Calculated properties

r2SCAN predicts that MnRuRhSi (manganese ruthenium rhodium silicide) (F-43m) has a largest spin magnetic moment in an atom-centered sphere of 3.67 Bohr magnetons. r2SCAN predicts that Y4Fe4Ga intermetallic (C2/m) has a slope of ln(magnetic moment) vs. ln(volume) of 0.91 and a hydrostatic bulk modulus of 65.5 GPa. r2SCAN gives Ta2FeNi9 intermetallic (P4/mmm) a slope of ln(magnetic moment) vs. ln(volume) of 0.56 and a hydrostatic bulk modulus of 228 GPa. r2SCAN gives Ca2Ni4GeSi3 (P-4m2) a bulk modulus B0 of 117 GPa. r2SCAN gives Hf4Pd2In5 intermetallic (P2/m) a mean ε2 over 800–2500 nm (interband only, no Drude term) of 39. r²SCAN shifted to the HSE06 gap predicts that KLaO2 (R-3m) has a long-wavelength refractive index of 1.84, an electronic contribution to the dielectric constant of 3.37, a refractive index at 589 nm of 1.87, a long-wavelength Δn of 0.092, an optical anisotropy Δn (589 nm) of 0.100 and an Abbe coefficient of 37. HSE06 gives Tl3CdFe2F9 (thallium cadmium iron fluoride) (C2) a calculated smallest direct band-gap energy Eg,dir of 2.56 eV and a bandgap calculated with spin–orbit coupling (SOC) of 2.39 eV. r2SCAN predicts that Sc3Co2ZnIn3 (P-6) has a density ρ of 6.70 g/cm^3. r2SCAN predicts that Sc4NiRu2Zn intermetallic (R-3m) has a real permittivity ε′ at 633 nm of -0.83 and an imaginary relative permittivity (2nk) at 633 nm of 11. r²SCAN+rVV10 predicts that CsMgUSe3 (cesium magnesium uranium selenide) (P21/m) has a μ0M of 0.17 T. r²SCAN+rVV10 predicts that Ho4OsBr4 (holmium osmium bromide) (C2/c) has a cell volume per atom of 27.6 Å³/atom. r2SCAN gives AgAlSn intermetallic (P21/m) a cell volume per atom of 20.3 Å³/atom. r²SCAN+rVV10 predicts that LiGaSnSe4 (lithium gallium tin selenide) (I-4) has a dNN(Ga–Se) of 2.41 Å, a dNN(Sn–Se) of 2.54 Å and a dNN(Li–Se) of 2.55 Å. r2SCAN predicts that Hf2GaAl (P21/m) has a density of states at the Fermi level with spin-orbit coupling of 0.52 per eV per atom. r2SCAN predicts that Ti2In2N (R-3m) (remark: metallic, and in good metals electrons carry most of the heat) has an electronic part of the thermal conductivity at 300 K derived from the electrical resistivity via the W–F law of 21 W m-1 K-1, a Pugh's ductility index (B/G) of 1.98, a longitudinal speed of sound of 5.28 km/s, a transverse sound velocity of 2.90 km/s, an average sound velocity of 3.24 km/s, a Debye temp. of 379 K and a κL,min of 0.95 W m-1 K-1. r²SCAN+rVV10 shifted to the HSE06 gap gives C28H22N4 (P-1) a long-wavelength refractive index of 1.96, an electronic contribution to the dielectric constant of 3.85, a refractive index at 589 nm of 2.11, a long-wavelength Δn of 0.577, an optical anisotropy Δn (589 nm) of 0.801 and an energy at which direct absorption first reaches 1 per micrometre of 2.61 eV.